tetragonal CaCu2F8 [I422], p-type transport | HSE06 + SOC (remark: The holes are so heavy that they may hop rather than move in bands, which the calculation assumes) | absolute Seebeck coefficient S(T = 300 K) at doping level N = 1e+18 cm⁻³: 755 μV K⁻¹ | absolute Seebeck coefficient S(T = 300 K) at doping level N = 1e+19 cm⁻³: 557 μV K⁻¹ | absolute Seebeck coefficient S(T = 300 K) at doping level N = 1e+20 cm⁻³: 361 μV K⁻¹